DFT results

[r²SCAN+rVV10 shifted to the HSE06 gap] Mg5(CO3)4(OH)2·4H2O (space group P21/c): 589 nm refractive index along an indicatrix axis inclined at 21° to a = 1.53, refractive index at 589 nm at 45° to the c axis = 1.55, RI at 589 nm (along b) = 1.56 [experiment: refractive index = 1.527 (hydromagnesite, single crystal, at 589 nm)]
[r²SCAN+U+rVV10 shifted to the HSE06 gap] KZnVCl6 (space group C2/c): refractive index at 589 nm at 20° to the c axis = 1.76, 589 nm refractive index along an indicatrix axis inclined at 21° to a = 1.80, RI at 589 nm (vibration direction 5° from b) = 1.81
[r²SCAN shifted to the HSE06 gap] monoclinic TbO(OH): refractive index at 589 nm normal to the ab plane = 1.83, RI at 589 nm (along b) = 1.88, a-axis refractive index at 589 nm = 1.88
[r²SCAN shifted to the HSE06 gap+SOC] Cs3Pb2P7O21 (space group P-1): RI at 589 nm (vibration direction 34° from b) = 1.67, 589 nm refractive index along an indicatrix axis inclined at 32° to a = 1.67, refractive index at 589 nm at 39° to the c axis = 1.69
[r²SCAN shifted to the HSE06 gap] KVSe2 (space group R-3m): refractive index for 589 nm light polarised normal to the c axis = 3.05, n_c(589 nm) = 2.42
[r²SCAN+U shifted to the HSE06 gap] CaFeO2I (space group C2/m, no. 12): n_c(589 nm) = 1.98, RI at 589 nm (vibration direction 20° from b) = 2.09, 589 nm refractive index along an indicatrix axis inclined at 22° to a = 2.11
[r²SCAN shifted to the HSE06 gap] barium lanthanum bismuth oxide (Ba10LaBi9O30) (space group P-1, no. 2): RI at 589 nm (vibration direction 33° from b) = 2.42, refractive index at 589 nm at 30° to the c axis = 2.48, 589 nm refractive index along an indicatrix axis inclined at 5° to a = 2.94
[r²SCAN+U shifted to the HSE06 gap] Sr3Fe2(SeO3)6 (space group R-3c, no. 167): refractive index for 589 nm light polarised normal to the c axis = 1.96, n_c(589 nm) = 1.83
[r²SCAN shifted to the HSE06 gap] BiSbO4 (space group P21/c, no. 14): refractive index at 589 nm at 29° to the c axis = 2.24, RI at 589 nm (along b) = 2.31, 589 nm refractive index along an indicatrix axis inclined at 46° to a = 2.42
[r²SCAN shifted to the HSE06 gap] Pb4Ga4GeS12 (space group P-421c): refractive index for 589 nm light polarised normal to the c axis = 2.78, n_c(589 nm) = 2.82
[r²SCAN+rVV10 shifted to the HSE06 gap] barium phosphide (BaP) (space group Pbca, no. 61): a-axis refractive index at 589 nm = 3.64, RI at 589 nm (along b) = 3.55, n_c(589 nm) = 3.80
[r²SCAN+rVV10 shifted to the HSE06 gap] potassium neptunium tin selenide (K2NpSnSe4) (space group P2/m, no. 10): refractive index at 589 nm at 18° to the c axis = 2.56, 589 nm refractive index along an indicatrix axis inclined at 36° to a = 2.61, RI at 589 nm (along b) = 3.19
[r²SCAN shifted to the HSE06 gap] Pb2Zn3(PO4)2(TeO3)2 (space group P21/c, no. 14): index of refraction at 589 nm almost perpendicular to the ab-plane = 1.93, 589 nm refractive index along an indicatrix axis inclined at 9° to a = 2.01, RI at 589 nm (along b) = 2.02
[r²SCAN shifted to the HSE06 gap] barium rhodium ruthenium oxide (BaRhRuO6) (space group P312, no. 149): refractive index for 589 nm light polarised normal to the c axis = 1.52, n_c(589 nm) = 1.91
[r²SCAN shifted to the HSE06 gap] lithium calcium rhenium nitride (Li3CaReN3) (space group R-3, no. 148): refractive index for 589 nm light polarised normal to the c axis = 3.07, n_c(589 nm) = 3.57
[r²SCAN+rVV10 shifted to the HSE06 gap] C6H15N3OP2 (space group P-3, no. 147): refractive index for 589 nm light polarised normal to the c axis = 1.69, n_c(589 nm) = 1.72